Crystal; Symmetry; System; Theory; Remark; Result
Ti₂TaGe₃; P2/m, #10; -; r2SCAN; -; "density of states within about 0.2 eV of the Fermi level 0.662 states/eV per atom; Drude plasma energy (mean over directions) 5.456 eV; resistivity times mean free path, ρλ (mean over directions) 9.028 10⁻¹⁶ Ω m²"
Cu₂GeS₃; Imm2, #44; -1.5% uniaxial strain along [010]; vdW-DF-cx; -; "density of states within about 0.2 eV of the Fermi level 0.091 states/eV per atom; energy relative to the unstrained cell 1.175 meV/atom; uniaxial stress, positive in tension -1.406 GPa"
LaCuO₃; R-3c, #167; -2.4% uniaxial strain along [0001]; r2SCAN+SOC; -; "density of states within about 0.2 eV of the Fermi level 0.253 states/eV per atom; energy relative to the unstrained cell 4.675 meV/atom; uniaxial stress, positive in tension -5.464 GPa"
LuPb; Cmcm, #63; -; r2SCAN; -; "density of states within about 0.2 eV of the Fermi level 0.491 states/eV per atom; mean Fermi velocity 5.614 10⁵ m/s"
RePd₈; I4/mmm, #139; -; AM05; -; density of states within about 0.2 eV of the Fermi level 1.091 states/eV per atom
ordered Sn₀.₅Ge₀.₄Si₀.₁; Imm2, #44; -; N12; -; density of states within about 0.2 eV of the Fermi level 0.089 states/eV per atom
TiPt₂Se₅Te; Cm, #8; at 6 GPa; TPSS; -; density of states within about 0.2 eV of the Fermi level 0.196 states/eV per atom
MgZr2Rh; P4mm; at 6 GPa; revTPSS; -; "density of states within about 0.2 eV of the Fermi level 0.465 states/eV per atom; mean Fermi velocity 4.171 10⁵ m/s"
In4AlP4Bi; Imm2; -; PBEsol; -; "density of states within about 0.2 eV of the Fermi level 0.066 states/eV per atom; shear modulus (Hill average) 23.13 GPa; Young's modulus (Hill average) 61.65 GPa; Poisson's ratio (Hill average) 0.333; longitudinal speed of sound in a polycrystal 4.230 km/s; transverse speed of sound in a polycrystal 2.118 km/s"
InAl2PAs2; Immm; -; r2SCAN; -; density of states within about 0.2 eV of the Fermi level 0.347 states/eV per atom
ZrRh; Cmcm, #63; -; vdW-DF2; -; "density of states within about 0.2 eV of the Fermi level 0.853 states/eV per atom; mean Fermi velocity 3.772 10⁵ m/s"
alpha-ThSi2-type LaGe₂; I4₁/amd, #141; +1.5% uniaxial strain along [001]; MN15-L; doubtful; density of states within about 0.2 eV of the Fermi level 0.351 states/eV per atom